In experiments on Sb (amorphous), the band gap is 0.1 eV. When Sb [P4/mmm, #123] is calculated with TPSS, the calculated E$_{gap}$ is 0.0 eV.